First-principles data

With PBEsol, we obtain for rock-salt KBr (Fm-3m) a shear modulus (Hill average) of 8.15 GPa, a Young's modulus (Hill average) of 20.81 GPa, an elastic constant C11 of 36.90 GPa, an elastic constant C12 of 4.79 GPa, an elastic constant C44 of 4.99 GPa and a Poisson's ratio (Hill average) of 0.276. Experimentally, it has a shear modulus of 7.2 GPa (rocksalt), a Young's modulus of 26.9 GPa (cubic, single crystal), a C11 of 34.68 GPa (cubic, single crystal, 298 K), a C12 of 5.8 GPa (NaCl type, single crystal, 298 K, adiabatic), a C44 of 5.07 GPa (cubic, single crystal, 298 K) and a Poisson's ratio of 0.3 (rocksalt).

Calculations on triclinic LaYO₄ (P1) with MACE-MPA-0 (machine-learned potential) yield a shear modulus (Hill average) of 42.17 GPa, a Young's modulus (Hill average) of 111.1 GPa, a highest zone-centre vibration of the computed cell of 759.0 cm⁻¹, an energy of mixing from LaO2 and YO2 in the Amm2 structure of 6.823 meV/atom, a Poisson's ratio (Hill average) of 0.317 and a longitudinal speed of sound in a polycrystal of 5.329 km/s.

Calculations on orthorhombic IrPt₃ (Pmmm) with PET-OMAD-S (machine-learned potential) yield a shear modulus (Hill average) of 97.53 GPa, a Young's modulus (Hill average) of 263.4 GPa, a Poisson's ratio (Hill average) of 0.350, a longitudinal speed of sound in a polycrystal of 4.401 km/s, a transverse speed of sound in a polycrystal of 2.112 km/s and an elastic Debye temperature of 288.2 K.

With LDA, we obtain for trigonal In₄P₂AsSb (P3m1) a shear modulus (Hill average) of 26.42 GPa, a Young's modulus (Hill average) of 69.04 GPa, an elastic constant C11 of 96.01 GPa, an elastic constant C12 of 46.08 GPa, an elastic constant C13 of 33.76 GPa and an elastic constant C33 of 117.0 GPa.